NiC2N2SeS (Cm) was studied in DFT-LDA, where its enthalpy of formation equals 0.23 eV/atom.